{"formula": "rhombohedral BaTiO3", "sg": "R3m", "case": "Sc on Ti's site", "xc": "r2SCAN", "Bader charge on Sc for defect charge state q = +1 [e]": 2.08, "Bader charge on Sc for defect charge state q = -1 [e]": 2.08}